elemental silicon (Si) (Fd3̄m), (111) cleavage with C replacing Si atoms at the fracture plane, C coverage 1.95 atoms nm⁻² or 1 per 4 primitive 1×1 cells, no net cell charge, cleavage through a 2.36 Å interlayer gap | DFT (r2SCAN) | decohesion energy without relaxation at a separation of 0.25 Å beyond the equilibrium interplanar spacing 0.278 J/m2 | decohesion energy without relaxation at a separation of 0.45 Å beyond the equilibrium interplanar spacing 0.707 J/m2 | decohesion energy without relaxation at a separation of 0.56 Å beyond the equilibrium interplanar spacing 0.965 J/m2 | decohesion energy without relaxation at a separation of 0.65 Å beyond the equilibrium interplanar spacing 1.177 J/m2 | decohesion energy without relaxation at a separation of 0.9 Å beyond the equilibrium interplanar spacing 1.738 J/m2 | decohesion energy without relaxation at a separation of 1.4 Å beyond the equilibrium interplanar spacing 2.616 J/m2
SiCl₂I* -> SiClI* + Cl* on RhSi(011) with the MnP structure, Si-terminated, in the b < a < c setting | rev-vdW-DF2 (remark: this method missed its lab check; the saddle has no imaginary mode on a rigid slab) | energy barrier for the surface reaction from the adsorbed initial state 0.02 eV